First-principles data

The recoil ejection of HfF from the surface of hydroxylated monoclinic HfO2(001), with 7.6 bridging OH per nm², then modified (added HF: 5.7 per nm²) (kick along the outward normal to the group HfF as a whole, which has 5 Hf-O and 1 Hf-F bonds to the surface and whose Hf lies 1.93 Å below the highest atom, 1.06 nm² cell at 0 K, one trajectory after a recoil of 13.02 eV, the departing fragment being the kicked atoms with any ligands that hung on them, less any that have broken away) was studied in r2SCAN molecular dynamics (remark: may be off, as the trajectory didn't conserve energy well), where its Δz_frag at t = 14.8 fs equals 0.51 angstrom, its Δz_frag at t = 31.3 fs equals 1.02 angstrom, its Δz_frag at t = 50.8 fs equals 1.53 angstrom, its Δz_frag at t = 73.3 fs equals 2.02 angstrom, its Δz_frag at t = 103.3 fs equals 2.50 angstrom and its Δz_frag at t = 148.3 fs equals 3.01 angstrom.
The recoil ejection of Cl from the surface of α-quartz SiO2(0001) with 9.7 geminal silanols per nm² after addition of 4.2 HCl per nm² (kick along the outward normal to the Cl atom, which has no covalent bonds to the surface and lies 1.03 Å below the highest atom, 1.44 nm² cell at 0 K, one trajectory after a recoil of 2.07 eV, the departing fragment being the kicked atoms with any ligands that hung on them, less any that have broken away) was studied in r2SCAN molecular dynamics (remark: may be off, as the trajectory didn't conserve energy well), where its Δz_frag at t = 16.3 fs equals 0.53 angstrom, its Δz_frag at t = 32.8 fs equals 1.02 angstrom, its Δz_frag at t = 52.3 fs equals 1.54 angstrom, its Δz_frag at t = 73.3 fs equals 2.02 angstrom, its Δz_frag at t = 98.8 fs equals 2.52 angstrom and its Δz_frag at t = 125.8 fs equals 3.02 angstrom.